Computed values

| compound | case | method | remark | mixing enthalpy ΔH_mix with respect to HfZrP2Cl2 and HfZrP2I2 in the same 2D structure [meV/atom] |
|---|---|---|---|---|
| Hf2Zr2P4I3Cl | nanosheet | WC | doubtful: it includes the strain energy of another functional's geometry | 2.481 |
| Hf2Zr2P4ICl3 | nanosheet | DFT (r2SCAN) | doubtful: it includes the strain energy of another functional's geometry | 1.514 |